Simulation summary

hybrid DFT (HSE06) predicts that a nitrogen interstitial in ZnO (zinc oxide) (charge +1, spin 1, about Cs symmetry, nucleus: Zn with 4 O at 1.91 to 2.11 Å, 2.81 Å from the atom with the most spin) (remark: the isotropic part lacks core polarization) has an isotropic ⁶⁷Zn hyperfine coupling a of 2.81 MHz and an axial ⁶⁷Zn hyperfine coupling b (A∥ = a + 2b) of 1.05 MHz.